rhombohedral La2Zn17 [R-3m], r2SCAN structure by r2SCAN+SOC => areal ballistic conductance for transport normal to the (0001) plane 0.349 ×10¹⁵ S/m², areal ballistic conductance for transport normal to the (10-10) plane 0.343 ×10¹⁵ S/m², areal ballistic conductance for transport normal to the (11-20) plane 0.337 ×10¹⁵ S/m², areal ballistic conductance for transport normal to the (10-11) plane 0.345 ×10¹⁵ S/m²
Li2PdAl [F-43m] by PBEsol (remark: not checked against measurements) => areal ballistic conductance for transport normal to the (001) plane 0.947 ×10¹⁵ S/m², areal ballistic conductance for transport normal to the (110) plane 0.897 ×10¹⁵ S/m², areal ballistic conductance for transport normal to the (111) plane 0.914 ×10¹⁵ S/m², average Sharvin conductance per unit area over all plane orientations 0.918 ×10¹⁵ S/m²